When an As vacancy with added NH near the interface of Al2O3 on As-terminated In0.5Ga0.5As(001) (top interface Al₂O₃/In₀.₅Ga₀.₅As(001) with As termination, no. 1, 1.1 Å on the In₀.₅Ga₀.₅As side) is calculated with DFT (r2SCAN) (remark: one site in one model; shallow levels aren't counted), the thermodynamically stable charge state for all Fermi levels in the In₀.₅Ga₀.₅As gap is 1 e.